DFT results

With r²SCAN, we obtain for Hf5ZnIn4 (P4/mmm, No. 123) a V/N of 20.6 A^3/atom.

With r2SCAN+U, we obtain for Sr3Mn2UO9 (P-3m1, No. 164) a magnetisation μ0M of 0.47 T.

Calculations on BaIr6Ga12 (R-3m, No. 166) with r²SCAN yield a free-carrier plasma energy without interband screening of 3.41 eV, a smallest principal Drude plasma energy ħω_p of 2.93 eV, a lowest plasmon energy of 15.20 eV, a total solar absorptance of an opaque surface of 48 %, a light transmittance τv of a 10 nm layer of 25 % and a hyperbolic window width of 0.00 eV.

With r²SCAN, we obtain for Ag2MgTeS4 (Imma, No. 74) a formation energy from the elements of -0.41 eV atom⁻¹.

Calculations on ScNiSn3 (Cmmm, No. 65) with r²SCAN yield an interband contribution to ε2 at 0.5 eV of 32, an interband contribution to ε2 at 0.75 eV of 21, an interband contribution to ε2 at 1 eV of 33, an interband contribution to ε2 at 1.25 eV of 35, an interband contribution to ε2 at 1.5 eV of 33 and an interband contribution to ε2 at 2 eV of 25.

Calculations on Ba2IrN2 (I4/mmm, No. 139) with r²SCAN yield an interband contribution to ε2 at 3 eV of 7.5 and an interband contribution to ε2 at 5 eV of 3.6.

With r²SCAN, we obtain for ZrTaB3 (Cmcm, No. 63) a DOS at EF of 0.14 per eV per atom.

As measured, LaNiO3 (R-3c) has a Curie-Weiss temperature of -5 K (fit with temperature-independent susceptibility). Calculations on LaNiO3 (R-3c) with r²SCAN yield a Curie temperature of 407 K, a MFA critical temperature Tc of 733 K, a θCW of 733 K and a spin wave (SW) bandwidth WSW of 1030 meV.

With r²SCAN, we obtain for Ca2Ag3InSn4 (P-4m2, No. 115) a reflectance at 450 nm of 56 %, a reflectance at 550 nm of 54 %, a reflectance at 633 nm of 50 % and a reflectance at 650 nm of 50 %.

Calculations on DyTiSi (P4/nmm, No. 129) with r²SCAN yield an average Bader volume per Dy atom of 18.7 Å³, an average Bader volume per Ti atom of 13.5 Å³ and an average Bader volume per Si atom of 29.3 Å³.

Calculations on BaNb4O6 (P4/mmm, No. 123) with r²SCAN yield a worst-axis ρ0λ of 26.5 ×10⁻¹⁶ Ω m².

Calculations on SrLa2Si2 (P4/mbm) with r²SCAN yield a Sr 4d partial density of states at the Fermi level per eV per Sr atom of 0.25, a La 5d partial density of states at the Fermi level per eV per La atom of 0.57, a La 4f partial density of states at the Fermi level per eV per La atom of 0.042 and a Si 3p partial density of states at the Fermi level per eV per Si atom of 0.10.